DFT results

Compound & Symmetry & lab value & Theory & Remark & E_form [eV atom⁻¹] \\
\hline
SnSi7C8 & R3m & - & GGA-PBEsol & - & -0.1 \\
MoPdGe & #189 & - & optB88-vdW & doubtful: it includes the strain energy of another functional's geometry & 0.0 \\
ScPt2Ga & #139 & - & r²SCAN & - & -1.1 \\
Pb3Hg2Se2Te3 & #160 & - & BLYP & doubtful: it includes the strain energy of another functional's geometry & -0.4 \\
W4V2CN5 & #156 & - & PET-OMAD-S (machine-learned potential) & - & -0.5 \\
Cd2Al2O5 & #160 & - & LAK & doubtful: it includes the strain energy of another functional's geometry & -2.2 \\
MgTi2Pd3 & #123 & - & HSE & - & -0.7 \\
SrPt3Tl2 & #191 & - & TM & - & -0.3 \\
Ca2PdO4 & #65 & - & r²SCAN+D3(BJ)-ATM & - & -2.2 \\
NaZrS2 & R-3m & - & PET-MAD-S 1.6 (machine-learned potential) & - & -1.8 \\
Cu5Al & Cmmm & - & r²SCAN & - & -0.1 \\
CaNiMnGe2 & #119 & - & PET-OMat-S (machine-learned potential) & - & -0.4 \\
LiMgZrAu & F-43m & - & PET-MAD-S 1.6 (machine-learned potential) & - & -0.4 \\
Ca4ZnO5 & #79 & - & MACE-MPA-0+D3(BJ) (machine-learned potential) & - & -2.9 \\
Na2InNbO4 & #121 & - & MACE-MPA-0 (machine-learned potential) & doubtful: it relaxed to a cell whose proportions differ from the given one's by over 8% & -2.0 \\
HfZrZn & #194 & - & BEEF-vdW & - & -0.1 \\
SrGa3Si & #107 & - & PET-MAD-S 1.6 (machine-learned potential) & - & -0.4 \\
Rb4Pd2SeS3 & Cm & - & HSE & - & -1.0 \\
Al3BN2P2 & #115 & - & rSCAN & doubtful: it includes the strain energy of another functional's geometry & -0.9 \\
Mg4ZnO5 & #71 & - & r²SCAN & - & -2.7 \\
Y2Co3Ge & R-3m & - & MS2 & doubtful: it includes the strain energy of another functional's geometry & -0.3 \\
TiNbMoAl & P4mm & - & r²SCAN & - & -0.3 \\
La4Pt4IBr3 & #8 & - & PET-OMat-S+D3(BJ) (machine-learned potential) & - & -1.5 \\
HfTa2Nb3C6 & P4/mmm & - & GGA-PBEsol & - & -0.7 \\
BaSrBi2O2Se3 & #8 & - & MACE-MPA-0 (machine-learned potential) & - & -1.6 \\
Na3Sr2CaAsSb2 & Amm2 & - & PET-OMat-S (machine-learned potential) & - & -0.8 \\
TaB2 & #194 & TaB2 (hexagonal, P6/mmm): formation enthalpy = -52 kcal/mol & GGA-PBEsol & - & -0.7 \\
VNbN2 & Pmm2 & - & RPA@r²SCAN & - & -1.1 \\
CsKPb2O3 & #5 & - & r²SCAN+rVV10 & - & -1.4 \\
NiNb & #11 & NiNb (phase not stated): formation enthalpy = -45.2 kJ/mol, or -0.234 eV/atom & r²SCAN & - & -0.1 \\
MnCo2Al3 & #123 & - & HSE & doubtful & -0.3 \\
Ti2Hf2CN3 & #44 & - & rSCAN & doubtful: it includes the strain energy of another functional's geometry & -1.8 \\